As4Se3 (R-3m) by LDA (remark: doubtful: it relaxed to a cell whose proportions differ from the given one's by over 8%) -> formation energy -0.10 eV per atom
ReWS3Se (P3m1) by optB86b-vdW (remark: doubtful: it includes the strain energy of another functional's geometry) -> formation energy -0.58 eV per atom
Ru₂Si (P6₃/mmc) by WC (remark: doubtful: it includes the strain energy of another functional's geometry) -> formation energy -0.17 eV per atom
HgCuO (P2₁/m) by r2SCAN -> formation energy -0.34 eV per atom